First-principles data

r²SCAN gives Cl at the Σ5 (210)[001] symmetric tilt grain boundary in fcc Ir (substituting for Ir, 3.03 solute atoms per nm²) a minimum Cl-Ir internuclear distance of 2.34 Å, a Bader charge of the Cl solute of -0.35 e and an extra boundary-normal displacement of the grains compared with the clean boundary (positive = expansion) of 0.18 Å.